DFT results

HISS predicts that an As dangling bond backed by one each of As, Ga and In, with Se in the As position, near the interface of Al$_2$O$_3$ on As-terminated In$_{0.5}$Ga$_{0.5}$As(001) (0.9 Å deep in In$_{0.5}$Ga$_{0.5}$As, interface 1, top As-terminated In$_{0.5}$Ga$_{0.5}$As(001)/Al$_2$O$_3$ interface) (remark: one site in one model; a metastable level in HSE06; includes a wider rearrangement of the stack; the same calculation in HSE06 missed its lab check) has a -1/-2 CTL relative to the In$_{0.5}$Ga$_{0.5}$As VBM of 0.22 eV.